rev-vdW-DF2 gives tetragonal V5Si3 a heat of formation at 298 K from harmonic phonons of -0.556 eV/atom. PBEsol + Boltzmann transport with a constant relaxation time gives AlB2-type YB2 (structure optimized with r2SCAN) (remark: the same calculation in r2SCAN missed its lab check on Hall coefficients for a constant mean free path; the mean Hall coefficient's sign depends on the scattering that is assumed) an ordinary low-field Hall coefficient R_H for B ∥ a at 295 K (negative for electrons) of 1.39 ×10⁻¹⁰ m³/C, an ordinary Hall coefficient R_0 in the low-field limit (T = 295 K, H ∥ c, negative for electrons) of -0.074 ×10⁻¹⁰ m³/C and an ordinary Hall effect (OHE) coefficient averaged over orientations at 295 K (weak field, negative for electrons) of 0.899 ×10⁻¹⁰ m³/C. rev-vdW-DF2 predicts that the reaction Al(CH3O)(CH3)* → Al(CH3)* + CH3O* on Al-terminated Al3Ta(110) has an Al-O bond length in the transition state (breaking bond) of 2.58 Å, a TS imaginary mode frequency with a frozen slab (absolute value) of 94 cm-1, a transition-state net Bader charge of the adsorbate of -0.71 e and a ZPE difference between transition state and initial state of -0.02 eV. harmonic transition-state theory on r2SCAN+rVV10//rev-vdW-DF2 predicts that the reaction Ru(acac)3* → Ru(CH3C(O)CHC(CH2)O)(acac)2* + H* on Ru(0001) precovered with 3.8 NH per nm² (1.59 nm² cell, acac: acetylacetonate) (remark: the same calculation in rev-vdW-DF2 missed its lab check on clean surfaces' barriers; may be too fast, as any rise to the separated fragments isn't counted) has a log10 of the forward rate coefficient in s⁻¹ at 200 °C of 13.0, a log10 of the forward rate coefficient in s⁻¹ at 300 °C of 13.1 and a log10 of the forward rate coefficient in s⁻¹ at 400 °C of 13.1. DD-r2SCAN predicts that vanadium incorporated on the silicon sublattice in zinc blende Si0.5Ge0.5 (atomically ordered alloy, global-minimum geometry for each charge state q) (remark: not checked against measurements) has a trace of the relaxation volume tensor for q = -1, E_F at the VBM of 6.7 Å³, a ΔV_rel (q = -1, E_F = E_C) of 9.4 Å³, a strain derivative of the defect formation energy, dE_f/dε, for biaxial tension in the (001) plane, q = -1, E_F at the VBM of -47 meV/% and a formation energy strain slope, uniaxial tension ∥ [110], q = -1, E_F − E_VBM = 0 of -23 meV/%. transition-state theory on rev-vdW-DF2//r2SCAN+rVV10 gives the reaction O-H* + Mo(PhEt)2 → O-Mo(PhEt)(PhEt·H)* (Mo(PhEt)2 = bis(ethylbenzene)molybdenum) on a-TiO2 (4.1 OH/nm²) (at a gas pressure of 10 Pa, in a 1.46 nm² simulation cell) (remark: this method missed its lab check on sticking probabilities; a lower path may exist; a spin crossing wasn't calculated; a structure isn't fully relaxed; an electron probably moves on adsorption; its electronic state is in doubt; one patch of a glass that a learned potential made; the adsorbed molecule is an ion; the path was followed in a higher electronic state) an Arrhenius activation energy at 250 °C, relative to the adsorbed state of 1.25 eV, a log10 of the rate constant from the adsorbed state in s⁻¹ at 250 °C of 0.4 and a log10(forward TOF / s⁻¹) at 250 °C, without the back reaction of -1.6. HSE06+rVV10 on r2SCAN+rVV10 geometries gives Ni/1H-WS2 free-standing monolayer with a four-S vacancy cluster made of two adjacent empty columns (one Ni atom) (remark: not checked against measurements) a barrier to cross the sheet from its landing position of 2.22 eV. scalar-relativistic Hartree-Fock gives a pair of neutral Sb and Au atoms in vacuum (lowest electronic state found, relative to the separated-atom limit) (remark: not checked against measurements) a pair potential V(r) at r = 1.5 Å of 38.72 eV, a pair potential V(r) at r = 1.6 Å of 24.77 eV, a pair potential V(r) at r = 1.8 Å of 9.663 eV, a pair potential V(r) at r = 2 Å of 3.187 eV, a pair potential V(r) at r = 2.2 Å of 0.493 eV and a pair potential V(r) at r = 2.4 Å of -0.503 eV. r2SCAN+rVV10 predicts that Pd_5 cluster on the clean AlN(10-10) surface (lowest-energy structure found, unreacted with the surface) (remark: this method missed its lab check; a larger cell may hold a lower, longer shape) has a cluster binding energy per atom vs. separated adatoms on the surface (positive = bound) of 0.52 eV, a dissociation energy for loss of one atom as an isolated adatom of 0.96 eV, a cohesive energy per atom of the adsorbed cluster, including its bonding to the surface, vs. free atoms (positive = bound) of 3.57 eV and a fragmentation energy into adsorbed clusters of 3 and 2 atoms of 1.29 eV. transition-state theory on rev-vdW-DF2//r2SCAN+rVV10 gives the reaction BuPO3H2 → O2P(OH)Bu* + H* (by O-H scission; BuPO3H2 = butylphosphonic acid) on clean W(110) (at a gas pressure of 10 Pa, in a 1.13 nm² simulation cell) (remark: this method missed its lab check on sticking probabilities) a log₁₀ of the net reaction rate per surface site (s⁻¹) at 150 °C, side reactions ignored of 4.3, a log₁₀ of the net reaction rate per surface site (s⁻¹) at 250 °C, side reactions ignored of 4.3, a log₁₀ of the net reaction rate per surface site (s⁻¹) at 350 °C, side reactions ignored of 4.3 and a log₁₀ of the net reaction rate per surface site (s⁻¹) at 450 °C, side reactions ignored of 4.2. ωB97M-V//PBE0-D3(BJ) predicts that gaseous Rh(CO)4 has a ground-state spin multiplicity (2S+1) of 2. r2SCAN+rVV10 predicts that AbbA-BccB-CaaC-stacked 3-layer InSe (site letters run upward, cations lowercase and anions uppercase, doped between two symmetric gate electrodes, Fermi statistics at 300 K, nuclei fixed) (remark: not checked against measurements) has a fraction of carriers in layer 1 from the bottom at a hole density of 0.3×10¹³ cm⁻² of 0.26, a fraction of carriers in layer 2 from the bottom at a hole density of 0.3×10¹³ cm⁻² of 0.49, a fraction of carriers in layer 3 from the bottom at a hole density of 0.3×10¹³ cm⁻² of 0.25, a fraction of the added charge held by layer 1 from the bottom with the stack doped to 0.3×10¹³ electrons per cm² of 0.29, a fraction of the added charge held by layer 2 from the bottom with the stack doped to 0.3×10¹³ electrons per cm² of 0.40 and a fraction of the added charge held by layer 3 from the bottom with the stack doped to 0.3×10¹³ electrons per cm² of 0.32.